Calculated properties

With ωB97M-V/SMD//B3LYP-D4, we obtain for Si–N bond cleavage by HF together with H3O⁺ in the silicon nitride cluster model Si(NH2)3-NHSi(OH)3 in aqueous solution (extra explicit H2O: 3, etchant: 1 mol/L, preassociated, mechanism: associative) (remark: this method missed its lab check) an electronic energy of the sixth intermediate relative to the separated reactants (adduct) of -223.7 kJ/mol, an electronic energy of the seventh transition state relative to the separated reactants (Si-N breaks) of -203.2 kJ/mol and an electronic energy of the product complex relative to the separated reactants of -293.8 kJ/mol.